formula  space group  theory  plasma energy [eV]  r.m.s. Fermi speed [×10⁵ m/s]  product of resistivity and mean free path [×10⁻¹⁶ Ω m²]  minimum unscreened plasma frequency [eV]  maximum plasma frequency [eV]  resistivity scaling figure of merit ρλ for the best axis [×10⁻¹⁶ Ω m²]
Y3Ag8  C2/m  r²SCAN  3.82  4.63  17.6  2.95  4.28  14.5
tetragonal CuIn4Mg  I4/mcm  r²SCAN  5.95  9.86  14.9  5.52  6.74  12.6
monoclinic Ga2La8Si  C2/m  r²SCAN  2.16  2.43  27.9  2.03  2.37  25.2
monoclinic CuGa3Hf3  C2/m  r²SCAN  2.84  2.91  19.7  2.71  3.06  16.4
orthorhombic Ge4Mo2Sc3  Pnma  r²SCAN  2.04  2.09  27.2  1.50  2.46  19.6
hexagonal AgAsLa  P63/mmc  r²SCAN  3.14  3.31  18.2  2.60  3.38  16.1
tetragonal AlCu2S4Sr  I-42m  r²SCAN  1.55  2.28  49.7  0.57  1.85  34.8
tetragonal Co4IrNi4  I4/mmm  r²SCAN  5.49  3.53  8.15  5.48  5.50  7.29
monoclinic PtSc8Zn2  C2/m  r²SCAN  1.88  1.87  27.7  1.71  2.15  22.5
hexagonal B4CrNb  P6/mmm  r²SCAN  3.85  4.43  16.4  3.58  3.98  15.1
Mg2Rh2Ge  P4/mbm  r²SCAN  4.74  5.30  13.2  3.77  6.24  8.23
tetragonal AuPt5  P4/mmm  r²SCAN  6.46  4.52  6.46  5.74  6.79  5.69
orthorhombic GeNi3  Pmmn  r²SCAN  4.61  3.99  9.52  4.09  5.02  7.98
Y2MgPd4Ge3  P-4m2  r²SCAN  4.04  4.79  15.0  3.18  4.40  12.4
Ba5Ag2Zn5  C2/m  r²SCAN  2.80  3.75  25.5  2.49  3.29  19.4
rhombohedral Al5Cr  R-3c  r²SCAN  3.30  4.35  22.2  3.08  3.71  17.6